DFT results

CuCPS in Cm, no. 8
functional: DFT-r2SCAN
energy measured from that of the R3m ordering with an unlike-pair fraction of 40%: -40.03 meV per atom
DOS near EF (about ±0.4 eV): 0.115 states/eV per atom

MgCd2ZnTe4 in R3m, R3m order with 20% unlike pairs
functional: DFT-HSE06
energy measured from that of the R3m ordering with an unlike-pair fraction of 40%: 1.430 meV per atom

ordered GeSe0.5Te0.5 in Cm, no. 8
functional: TPSS
remark: doubtful: it includes the strain energy of another functional's geometry
energy measured from that of the R3m ordering with an unlike-pair fraction of 40%: 6.411 meV per atom

InBiSe2 in Cm, no. 8
functional: optB88-vdW
remark: doubtful: it includes the strain energy of another functional's geometry
energy measured from that of the R3m ordering with an unlike-pair fraction of 40%: -16.94 meV per atom